compound	space group	system	functional	remark	result
LaFe₂Ge₂ (101)	I4/mmm, No. 139	terminated by a half-occupied layer of La, with Fe beneath	r²SCAN	-	outward shift δz of outer La atoms with respect to mid-slab -0.20 Å
BaHgSe₂	Pmc2₁, No. 26	missing Se atom, site 2a at 0 0.23 0.62	r2SCAN+rVV10 with HSE06 band edges	further charges may be stable	zero-phonon line (ZPL) for electron capture at q = +1 0.81 eV; E_rel (e⁻ capture at q = +1) 0.52 eV
Zr₄N₃	C2/m, No. 12	-	r²SCAN	-	average volume per atom 14 Å3/atom
LaPt₂Cu₃ (010)	Cmmm, No. 65	terminated by a half-occupied layer of LaCu, with Cu beneath	r²SCAN	-	isotropic surface stress f (tensile positive) 1.2 N/m
GaₓFe₁₋ₓP (x = 0.625)	F-43m, No. 216	random solid solution	HSE	-	computed bandgap energy 0.9 eV
TiTeSe4	C2/m	-	r2SCAN+rVV10	-	shortest Ti–Se bond length 2.57 Å; shortest Te–Se bond length 2.75 Å
potassium manganate(VII)	Pnma, No. 62	(100) slab, O-terminated, with Mn, 2 O and KO beneath	r²SCAN	-	surface formation energy 0.3 J/m^2
SrTiO3	Imma	interstitial H, in the growth that favours it most	r2SCAN with HSE06 band edges	By its imaginary polar vibration the perfect crystal would distort at 0 K, and these numbers are for the undistorted form	defect formation energy at the valence band maximum (q = +1) -1.22 eV; defect formation energy at the valence band maximum (q = 0) 2.17 eV